Q: What does optB88-vdW//rev-vdW-DF2 give for SiF2* on Ru(0001) (remark: the same calculation in rev-vdW-DF2 missed its lab check)?
A: The adsorption energy (negative values indicate binding) is -2.70 eV and the formation energy E_f with respect to gaseous HF, SiH4 and H2 is -3.90 eV.